Computed values

Mo2STe3 (Pmn21) by mTASK => conduction-band effective mass 0.68 m_e